Simulation summary

Formula	Symmetry	Case	Functional	Result
LaNiO6Br	P312	120° spiral magnetic order	PBEsol	avg. NN distance rNN 1.916 Å
rhombohedral dibismuth triselenide	-	ε = +1% along [11-20], all other strain components zero	HSE06+D3	avg. NN distance rNN 2.885 Å; minimum distance from Se to its nearest neighbors 2.838 Å; first-shell Se bond distance (max.) 3.075 Å
Co2Cu7	P-31m	with the lattice vectors of Co2Pt7	PBEsol	avg. NN distance rNN 2.685 Å; mean distance between the copper site and the 12 closest atoms 2.723 Å
AgHF2	P63/mmc	+2.4% biaxial strain in the (0001) plane, other dimensions held	HSE06	avg. NN distance rNN 1.490 Å; minimum distance from F to its nearest neighbors 1.135 Å; first-shell F bond distance (max.) 1.135 Å
Ta3Pt3Cu4	P3m1	with the lattice vectors of Ta3Co3Cu4	r²SCAN	avg. NN distance rNN 2.638 Å; mean distance between the platinum site and the 12 closest atoms 2.703 Å
Y6CP2S3	C2/m	+3% shear deformation between [100] and [010]	r²SCAN	avg. NN distance rNN 2.668 Å; minimum distance from S to its nearest neighbors 2.763 Å; first-shell S bond distance (max.) 2.983 Å
LaCoIn5	P4/mmm	+0.75% shear deformation between [100] and [001]	r²SCAN	avg. NN distance rNN 2.877 Å; minimum distance from Co to its nearest neighbors 2.711 Å; first-shell Co bond distance (max.) 2.734 Å
theta-tantalum(III) nitride	-	+6.75% shear deformation between [1-100] and [11-20]	r²SCAN	avg. NN distance rNN 2.194 Å; minimum distance from Ta to its nearest neighbors 2.194 Å; first-shell Ta bond distance (max.) 2.260 Å
Cd7S2Se2Te3	R3m	on the lattice of Hg7S2Se2Te3	r²SCAN	avg. NN distance rNN 2.675 Å; mean distance between the cadmium site and the 4 closest atoms 2.728 Å
C8H5ClN4	P-1	biaxially strained by +1% in the (001) plane, cell otherwise fixed	r2SCAN+D3(BJ)	avg. NN distance rNN 1.219 Å; minimum distance from C to its nearest neighbors 1.081 Å; first-shell C bond distance (max.) 1.472 Å
Ba5Sb2OSe	P4/mmm	with the lattice vectors of Ba5Bi2OSe	HSE06	avg. NN distance rNN 3.145 Å; mean distance between the antimony site and the 9 closest atoms 3.701 Å
BaCaCu4O6	P21/m	with the lattice vectors of CaPbCu4O6	r²SCAN	avg. NN distance rNN 1.938 Å; mean distance between the barium site and the 6 closest atoms 2.623 Å